Crystal & Symmetry & Case & Functional & Result \\
\hline
beta-germanium nitride & - & strained +1.2% in shear between [1-100] and [11-20] & PBEsol & energy relative to the unstrained structure 0.391 meV per atom; shearing stress 0.845 GPa \\
rhombohedral Al2 As4 Ga5 Sb3 & R3m, rhombohedral & -1% (10-10) biaxial strain & r²SCAN & energy relative to the unstrained structure 2.112 meV per atom; mean biaxial stress (tension positive) -1.368 GPa \\
alpha-Ti & P63/mmc & +1.5% biaxial strain in the (10-10) plane & spline MEAM (force field) & energy relative to the unstrained structure 4.109 meV per atom; mean biaxial stress (tension positive) 2.475 GPa \\
Mg3V2O8 & Cmce & +1% biaxial strain in the (001) plane & GAM & energy relative to the unstrained structure 0.996 meV per atom; mean biaxial stress (tension positive) 1.759 GPa \\
trigonal ordered Mg0.5Cd0.5S0.25Se0.75 & P3m1, trigonal & +2% (11-20) biaxial strain & PBEsol & energy relative to the unstrained structure 4.664 meV per atom; mean biaxial stress (tension positive) 1.452 GPa \\
CdAlGaSe3Te & P1 & -1.5% biaxial strain in the (100) plane & r²SCAN+SOC & energy relative to the unstrained structure 2.851 meV per atom; mean biaxial stress (tension positive) -1.106 GPa \\
tetragonal ordered BeS0.5Se0.5 & P-4m2, tetragonal & +2% (100) biaxial strain & PET-OMAD-S+D3(BJ) (machine-learned potential) & energy relative to the unstrained structure 7.224 meV per atom; mean biaxial stress (tension positive) 3.767 GPa \\
rhombohedral Al1 In1 O3 & R3m, rhombohedral & -1.2% (11-20) biaxial strain & r²SCAN & energy relative to the unstrained structure 3.494 meV per atom; mean biaxial stress (tension positive) -3.936 GPa \\